* (110) cubic Y$_{2}$NiZn surface (space group Fm-3m), slab thickness = 4.8 Å: HSE06 computed band gap 0.00 eV
* Mg$_{5}$Zr$_{4}$, film with its surfaces parallel to the (101) planes, ~8 Å thick ({103} of the parent tetragonal lattice): HSE12s computed band gap 0.00 eV
* Pd2Au6Al, (100) film, about 14 Å thick (on the ordered crystal's own axes), with Pt for the outermost Au: HISS+SOC computed band gap 0.00 eV
* Sr2Zn6Ga3, (10-10) film, about 13 Å thick (on the ordered crystal's own axes): HSE06 computed band gap 0.00 eV
* rhombohedral CaSrCd$_{2}$ (space group R3m): HISS computed band gap 0.00 eV
* TiNbCAs (space group P-3m1), (11-20) surface, 6.5 Å film: r2SCAN computed band gap 0.00 eV
* hexagonal ScCr$_{6}$Ge$_{6}$ (space group P6/mmm): HISS computed band gap 0.00 eV
* triclinic GaBiV$_{2}$O$_{8}$ (space group P-1): LAK computed band gap 2.33 eV
* Ga5AlP4As2 (space group Cm): SCAN+rVV10 computed band gap 1.60 eV
* rhombohedral Mg$_{2}$STe (space group R3m): HISS+SOC computed band gap 2.39 eV
* SrAuBi$_{2}$, film with its surfaces parallel to the (100) planes, approximately 7 Å thick, indexed in the unit cell of the ordered structure: HSE06 computed band gap 0.00 eV
* orthorhombic Ba$_{2}$AuCu (space group Amm2): HISS computed band gap 0.00 eV
* (11-20) rhombohedral CdInPS surface (space group R3m), slab thickness = 8.3 Å: PBEsol computed band gap 1.51 eV
* (110) cubic Rb$_{3}$Bi surface, slab thickness = 12.6 Å: AM05 computed band gap 0.15 eV
* (110) cubic MgPtNiAl surface (space group F-43m), slab thickness = 8.5 Å: r²SCAN+rVV10 computed band gap 0.00 eV
* TiPd2In (space group Fm-3m): HISS+SOC computed band gap 0.00 eV
* (001) monoclinic Mg$_{2}$PdAu$_{8}$ surface (space group C2/m), slab thickness = 18.6 Å: HSE06 computed band gap 0.00 eV
* Cd$_{2}$HgTe$_{3}$, film with its surfaces parallel to the (100) planes, approximately 14 Å in thickness, {11-20}-oriented with respect to the parent hexagonal axes: HSE06 computed band gap 1.77 eV
* Sn2Ge3Se2Te3 (space group R3m), (11-20) surface, 6.3 Å film: PBEsol computed band gap 0.42 eV
* Sc$_{2}$ZrNiAu$_{2}$Al$_{3}$, film with its surfaces parallel to the (010) planes, approximately 12 Å in thickness, {10-10}-oriented with respect to the parent hexagonal axes: HSE12s computed band gap 0.00 eV
* Mg2Hf2Pt3 (space group Cm): rev-vdW-DF2 computed band gap 0.00 eV
* rhombohedral MgCN$_{2}$ (magnesium cyanamide) (space group R-3m), (11-20) surface plane, slab thickness = 6.5 Å: BLYP computed band gap 3.67 eV
* cubic SnC$_{7}$ (space group P-43m): HSE06 computed band gap 2.44 eV
* SrCaMgP2 (space group Cmc21): DSH computed band gap 2.06 eV
* InSn3 (space group P-6m2), (11-20) surface, 6.6 Å film: r2SCAN computed band gap 0.00 eV
* hexagonal Ti$_{3}$Al (trititanium aluminide) (space group P6$_{3}$/mmc), (10-10) surface plane, slab thickness = 9.9 Å: HSE06 computed band gap 0.00 eV [expt.: bulk Ti3Al (P63/mmc): band gap 0 eV (metallic, no gap)]
* ScSbTe (space group Pnma), (001) surface, 14.5 Å film: HSE06 computed band gap 0.59 eV
* orthorhombic LiCu$_{2}$AgO$_{4}$ (space group Pmm2): r2SCAN computed band gap 0.00 eV
* (111) antifluorite potassium polonide surface, slab thickness = 9.6 Å: HSE12 computed band gap 2.53 eV
* Ag8Sn (space group I4/mmm): HISS computed band gap 0.00 eV
* (001) triclinic AgCu$_{3}$In surface (space group P-1), slab thickness = 6.1 Å: HSE06 computed band gap 0.00 eV
* monoclinic Li$_{5}$SbO$_{5}$ (space group C2/m): HSE06 computed band gap 4.98 eV